Simulation summary

bare CoSi2(111), ending in a Si-Co-Si trilayer, surface Co atom (bonded to 7 Si, and to Cl and Ti of the adsorbate; 0.4 Å below the adsorbate-free surface's top heavy atom) beside reacted TiCl4 (split into Cl3Ti (on Co and Si) and Cl (on Co and Si)), coverage 0.91 per nm²
functional: PBEsol ΔSCF on r²SCAN+rVV10 geometries
remark: its lab check passed, but had no case like this; its calibration, in a metal, may not carry over; other products may be lower
cobalt 2p3/2 electron binding energy below the Fermi level after calibration against a single experimental peak: 778.49 eV

clean Co(0001), surface Co atom (bonded to H and 9 Co; level with the adsorbate-free surface's top heavy atom; one of 6 alike) beside reacted GeH4 (split into GeH (on Co) and 3 × H (on Co)), surface coverage 1.19 nm⁻²
functional: PBEsol ΔSCF on r²SCAN+rVV10 geometries
remark: its lab check passed, but had no case like this; its calibration, in a metal, may not carry over; other products may be lower; about the mean of a spin-split line
cobalt 2p3/2 electron binding energy below the Fermi level after calibration against a single experimental peak: 778.20 eV

F–Si(100)(2×1) with one Si–F bond per dimer atom, Co atom (in C7H5CoO2; bonded to 7 C) of reacted CoCp(CO)2 (inserted into a surface Si-Si bond), surface coverage 0.85 nm⁻²
functional: PBEsol ΔSCF on r²SCAN+rVV10 geometries
remark: its lab check passed, but had no case like this; its calibration, in a metal, may not carry over; other products may be lower; less sure for a transition metal in a compound
Co 2p3/2 XPS peak position on a binding-energy scale zeroed at the adsorbate-free surface's vacuum level and calibrated with one measured line: 785.80 eV

p(2×2)-O/Ir(111) (0.25 ML, fcc hollow), Co atom (bonded to 5 C and Co) of intact adsorbed dicobalt hexacarbonyl tert-butylacetylene, surface coverage 0.98 nm⁻²
functional: PBEsol ΔSCF on r²SCAN+rVV10 geometries
remark: its lab check passed, but had no case like this; its calibration, in a metal, may not carry over; at best metastable, as a reacted form is lower; less sure for a transition metal in a compound
cobalt 2p3/2 electron binding energy below the Fermi level after calibration against a single experimental peak: 780.02 eV

low-cristobalite SiO2 (101) facet terminated by single silanols at 4.9/nm², Co atom (in a molecule with no bond to the surface; bonded to 7 C) of intact adsorbed CoCp(CO)2, surface coverage 0.61 nm⁻²
functional: PBEsol ΔSCF on r²SCAN+rVV10 geometries
remark: its lab check passed, but had no case like this; its calibration, in a metal, may not carry over; less sure for a transition metal in a compound
Co 2p3/2 XPS peak position on a binding-energy scale zeroed at the adsorbate-free surface's vacuum level and calibrated with one measured line: 786.79 eV

bare C54-TiSi2(001), Co atom (bonded to H and 2 C, and to 2 Si and Ti of the surface) of intact adsorbed CoCp2, coverage 0.64 per nm²
functional: r²SCAN ΔSCF on r²SCAN+rVV10 geometries
remark: its lab check passed, but had no case like this; the thin slab distorts; the surface is metastable, as it has a lower form; partly dissociated, with a bond stretched by over 18%; its calibration, in a metal, may not carry over; less sure for a transition metal in a compound
cobalt 2p3/2 electron binding energy below the Fermi level after calibration against a single experimental peak: 778.09 eV

bare amorphous InGaZnO4, Co atom (bonded to 5 C and Co; one of 2 alike) of intact adsorbed dicobalt hexacarbonyl tert-butylacetylene, coverage 0.86 per nm²
functional: HSE06 ΔSCF on r²SCAN+rVV10 geometries
remark: its lab check passed, but had no case like this; one small patch, and a learned potential made the glass; its calibration, in a metal, may not carry over; less sure for a transition metal in a compound
Co 2p3/2 XPS peak position on a binding-energy scale zeroed at the adsorbate-free surface's vacuum level and calibrated with one measured line: 786.63 eV

clean Mo(110), Co atom (bonded to 7 C, and to 4 Mo of the surface) of intact adsorbed CoCp2, surface coverage 0.89 nm⁻²
functional: r²SCAN ΔSCF on r²SCAN+rVV10 geometries
remark: its lab check passed, but had no case like this; partly dissociated, with a bond stretched by over 18%; its calibration, in a metal, may not carry over; less sure for a transition metal in a compound
cobalt 2p3/2 electron binding energy below the Fermi level after calibration against a single experimental peak: 778.49 eV